Calculated properties

the gas-phase dissociation MnO(OH) → Mn(OH) + O
functional: r2SCAN-D4//ωB97X-D3(BJ)
remark: not checked against measurements
bond dissociation energy at 0 K: 4.45 eV

reaction 1/3 [CuCl]3(g) → Cu(s) + 1/2 Cl2(g)
functional: ωB97M(2) with measured sublimation enthalpies
remark: the same calculation in ωB97M-V missed its lab check
reaction enthalpy at 298 K: 1.11 eV

gas-phase dissociative ionization e⁻ + NEt3 → CH3CH2N(CH2CH2)CH2CH3⁺ (rearranged) + H + 2 e⁻, parent molecule: triethylamine
functional: PBE0-D3(BJ)//ωB97X-D3(BJ)
thermochemical threshold energy at 0 K: 8.57 eV

the reaction Ti(NH2)Br4* → Ti(NH2)Br3* + Br* on N/Ti-terminated TiN(100)
functional: r2SCAN+rVV10//rev-vdW-DF2
remark: this method puts whole depositions too far uphill
reaction energy (each species adsorbed separately): -0.97 eV